DFT results

Formula	Theory	Remark	Harmonic free energy of adsorption at 10 Pa (200 °C) [eV]	Harmonic free energy of adsorption at 10 Pa (300 °C) [eV]	Harmonic free energy of adsorption at 10 Pa (400 °C) [eV]
SiCl₂(ads) on the mixed Mo–Si termination of tetragonal MoSi₂(110)	r2SCAN+rVV10//rev-vdW-DF2	the same calculation in rev-vdW-DF2 missed its lab check on binding energies	-1.59	-1.33	-1.08
CH₃F adsorbed on the Al/Cu-terminated (101) surface of θ-CuAl₂	rev-vdW-DF2	this method missed its lab check on binding energies	0.76	0.94	1.13
SiFI3 adsorbed on Co/Si-terminated CoSi2(110)	r2SCAN+rVV10//rev-vdW-DF2	the same calculation in rev-vdW-DF2 missed its lab check on binding energies	0.20	0.47	0.73
adsorbed Al(C₂H₅)F₂ on Al-terminated NiAl(100)	r2SCAN+rVV10//rev-vdW-DF2	the same calculation in rev-vdW-DF2 missed its lab check on binding energies	-1.57	-1.30	-1.02